DFT results

hexagonal LaPtZn (P-62m, hexagonal) was studied in r2SCAN, where its unscreened Drude ħω_p equals 3.70 eV, its lowest principal unscreened plasma frequency equals 3.24 eV, its lowest plasmon energy equals 12.00 eV, its LSPR quality factor −ε′/ε″ (λ = 633 nm) equals 0.25, its αs (opaque sample) equals 40 % and its luminous transmittance T_lum for a 10 nm thin film equals 30 %. rhombohedral La2IrZn16 (R3m, rhombohedral) was studied in r2SCAN, where its unscreened Drude ħω_p equals 2.96 eV, its lowest principal unscreened plasma frequency equals 2.91 eV, its lowest plasmon energy equals 12.94 eV, its LSPR quality factor −ε′/ε″ (λ = 633 nm) equals 0.28, its αs (opaque sample) equals 34 % and its luminous transmittance T_lum for a 10 nm thin film equals 18 %. orthorhombic YRu2SiC (Cmcm, orthorhombic) was studied in r2SCAN, where its unscreened Drude ħω_p equals 3.46 eV, its lowest principal unscreened plasma frequency equals 2.90 eV, its lowest plasmon energy equals 18.84 eV, its αs (opaque sample) equals 47 %, its luminous transmittance T_lum for a 10 nm thin film equals 25 % and its energy width ΔE of the hyperbolic window equals 0.00 eV. Within r2SCAN, orthorhombic CaNiIn4 (Cmcm, orthorhombic) is found to have an unscreened Drude ħω_p of 5.12 eV, a lowest principal unscreened plasma frequency of 4.23 eV, a lowest plasmon energy of 11.77 eV, a LSPR quality factor −ε′/ε″ (λ = 633 nm) of 0.49, an αs (opaque sample) of 32 % and a luminous transmittance T_lum for a 10 nm thin film of 21 %.